compound, case, theory, remark, binding energy E_b of the ruthenium 3d5/2 level with respect to the Fermi energy after calibration to one experimental line [eV], Ru 3d5/2 CLS relative to the substrate component [eV], initial-state Ru 3d5/2 chemical shift referenced to the substrate signal [eV], Ru 3d5/2 final-state shift vs. the substrate line [eV]
clean Ru(0001), "surface Ru atom (bonded to 9 Ru, and to O and C of the adsorbate; level with the adsorbate-free surface's top heavy atom) beside reacted tricarbonyl(2,3-dimethylbutadiene)ruthenium (split into C8H10O2Ru (on Ru) and CO (on Ru)), adsorbed at a surface density of 0.99 × 10¹⁴ per cm²", r²SCAN ΔSCF on r²SCAN+rVV10 geometries, "its lab check passed, but had no case like this; other products may be lower", 279.86, -0.13, -0.08, -0.05